Computed values

Compound & Space group & Case & Theory & Remark & Formation energy per atom [eV/atom] & experimental value \\
\hline
TiSe$_2$O$_6$ & P2$_1$/c, monoclinic & - & MACE-MPA-0 (machine-learned potential) & - & -1.69 & - \\
ordered Sn$_{0.25}$Si$_{0.75}$ & P1, triclinic & - & r²SCAN & doubtful: it includes the strain energy of another functional's geometry & 0.27 & - \\
CsMgCl$_3$ (cesium magnesium chloride) & R$\bar{3}$m, rhombohedral & - & SevenNet-0 (machine-learned potential) & - & -2.03 & - \\
PdCuSiGe$_3$ & R3m, rhombohedral & - & PET-OMat-S (machine-learned potential) & - & -0.02 & - \\
MgCd$_3$Zn$_4$O$_8$ & Cm, monoclinic & - & r2SCAN+D3(BJ)-ATM & doubtful: it includes the strain energy of another functional's geometry & -1.60 & - \\
Ga$_5$Sb$_2$P$_2$As & P1, triclinic & - & rSCAN & doubtful: it includes the strain energy of another functional's geometry & -0.36 & - \\
ordered Mo$_{0.75}$W$_{0.25}$Si$_2$ & Immm, orthorhombic & - & PET-OMAD-S (machine-learned potential) & - & -0.56 & - \\
HfSnO$_4$ & I4$_1$md, tetragonal & - & LAK & doubtful: it includes the strain energy of another functional's geometry & -2.96 & - \\
ordered K$_{0.5}$Na$_{1.5}$Se & C2/m, monoclinic & - & GGA-PBE & - & -1.00 & - \\
CdHfAs$_2$O$_8$ & I$\bar{4}$m2, tetragonal & - & GGA-PBE & doubtful: it includes the strain energy of another functional's geometry & -1.75 & - \\
Zr2PbSiO8 & I-4m2 & - & GGA-PBE & - & -2.43 & - \\
ZrTi$_2$N$_3$ & P$\bar{3}$m1, trigonal & - & PET-OMat-S (machine-learned potential) & - & -1.75 & - \\
Hf$_3$Sn$_3$O$_2$ & P$\bar{6}$2m, hexagonal & - & MACE-MPA-0 (machine-learned potential) & - & -1.41 & - \\
GeBi$_2$Te$_4$ & R3m, rhombohedral & ultrathin sheet, 1-layer & PET-OMat-S (machine-learned potential) & doubtful: it includes the strain energy of another functional's geometry & -0.15 & - \\
Mg$_3$Se$_2$S & Cmc2$_1$, orthorhombic & - & GGA-PBEsol & - & -1.29 & - \\
T2-V$_5$B$_2$Si & - & - & LAK & doubtful: it includes the strain energy of another functional's geometry & -0.74 & - \\
ordered Sb$_2$Se$_{0.5}$S$_{2.5}$ & Cm, monoclinic & ultrathin sheet, 1-layer & PBE+D3(BJ) & - & -0.27 & - \\
Au$_3$Bi & Pmmn, orthorhombic & - & MACE-MPA-0 (machine-learned potential) & - & -0.01 & - \\
RuNi$_3$ & Pmmn, orthorhombic & - & GGA-PBE & doubtful: it includes the strain energy of another functional's geometry & 0.12 & - \\
TaAsP & C2/m & - & GGA-PBEsol & - & -0.64 & - \\
GeSi$_4$C & Cm, monoclinic & - & PET-MAD-S 1.6 (machine-learned potential) & - & 0.19 & - \\
Mg$_2$GeSnN$_4$ & Pc, monoclinic & - & MACE-MPA-0 (machine-learned potential) & - & -0.51 & - \\
V3BiSb & R-3m & - & optB86b-vdW & doubtful: it includes the strain energy of another functional's geometry & 0.02 & - \\
ordered SnS$_{0.5}$Se$_{1.5}$ & P2$_1$/m, monoclinic & - & r2SCAN+D3(BJ) & - & -0.47 & - \\
NiCuAg & Cmcm & - & GGA-PBE & doubtful: it includes the strain energy of another functional's geometry & 0.17 & - \\
PbO & Pmn21 & - & PBE+D3(BJ) & - & -1.11 & PbO (phase not stated): formation enthalpy = -217.32 kJ/mol (298.15 K) \\
LiAg3Mg2C4O12 & P1 & - & GGA-PBEsol & - & -1.52 & - \\
ZrNbN$_2$ & Pmma, orthorhombic & - & GGA-PBEsol & - & -1.60 & - \\
Sc3BiO4S2 & Amm2 & - & MACE-MPA-0 (machine-learned potential) & - & -2.49 & - \\
tetragonal scheelite bismuth vanadate & - & - & BLYP & doubtful: it includes the strain energy of another functional's geometry & -2.03 & - \\
BN (boron nitride) & P$\bar{6}$m2, hexagonal & ultrathin sheet, 1-layer & LDA & - & -1.48 & - \\
TiSnSe$_4$ & P2/m, monoclinic & ultrathin sheet, 1-layer & PBE+D3(BJ) & - & -0.57 & - \\